Calculated properties

Within DFT (PBEsol), CdMnSe2 (#166) (+2.4% biaxial strain in the (0001) plane) is found to have a total magnetic moment per atom of 0.00 Bohr magnetons per atom. Within DFT-LDA, MgSnTe2 (#166) (at 3 GPa) is found to have an atomic volume of 27.0 Å³ per atom. Within DFT (PBE), La4NiO8Pd (#12) (remark: not the ground state) is found to have an a of 13.42 Å, a b-axis length of 3.934 Å, a c lattice constant of 8.115 Å, a density of 6.682 g/cm3, an average nearest-neighbor distance of 2.144 Å and a conventional unit-cell parameter β of 100.2 °. chalcopyrite MgN2Si (+2.25% biaxial strain in the (001) plane, other dimensions held) was studied in DFT (PBE), where its total energy per atom referenced to zero strain equals 12.53 meV per atom and its mean biaxial stress (tension positive) equals 8.057 GPa.